Simulation summary

Cd3SSeTe(010) surface [Cc], 11.3 Å thick layer by r²SCAN+D4 => surface formation energy 0.39 J m-2